compound  symmetry  case  method  result  lab value
Ti2As3S  P4mm  -  r2SCAN  phonon-limited basal-plane resistivity at 300 K 31.88 μΩ cm; c-axis resistivity due to electron-phonon scattering at 300 K 566.9 μΩ cm; EPC constant λ 0.457; conduction-electron mean free path at 300 K 5.383 nm  -
Sc2SiGeO7  Cm  -2.25% equibiaxial strain in (001)  r2SCAN  static relative permittivity 10.7  -
W2Mo2S7Se  P3m1  -  rVV10  single-crystal elastic constant C13 13.06 GPa; single-crystal elastic constant C33 56.95 GPa; single-crystal elastic constant C44 14.00 GPa; Poisson's ratio from the Hill-averaged bulk and shear moduli 0.238  -
ZrTe  I41md  -  PBEsol  minimum optical phonon frequency ω_min at the Γ point (imaginary modes negative) 108.4 1/cm  -
MgCdSe2  P-4m2  -  rVV10+SOC  calculated smallest valence-to-conduction band gap at the same k-point 0.970 eV  -
Nb2ReZn  P4/mmm  -  PBEsol  single-crystal elastic constant C13 183.2 GPa; single-crystal elastic constant C33 210.7 GPa; single-crystal elastic constant C44 101.7 GPa; Poisson's ratio from the Hill-averaged bulk and shear moduli 0.345; longitudinal sound velocity vl (polycrystalline) 5.118 km/s; polycrystalline transverse sound velocity 2.487 km/s  -
HgSiTe  P3m1  -  rVV10  mean atomic volume 28.1 Å3/atom  -
Ga8NP7  P-4m2  -  r2SCAN+D4  mean atomic volume 18.7 Å3/atom  -
Cd5S2SeTe2  C2/m  -  r2SCAN  mean atomic volume 24.1 Å3/atom  -
NbGe2  Fddd  -  HSE06  θD from the mean sound velocity 468.1 K  -
Al2GaB2P5  Cm  -  LDA  formation energy referenced to the Imm2 phases of Al3B2P5 and Ga3B2P5 -1.374 meV/atom  -
R-Nb2O5  -  +3.6% [010]/[001] shear strain  HSE06  calculated smallest valence-to-conduction band gap at the same k-point 4.417 eV  unstrained Nb2O5 (orthorhombic, Pbam): band gap = 3.5 eV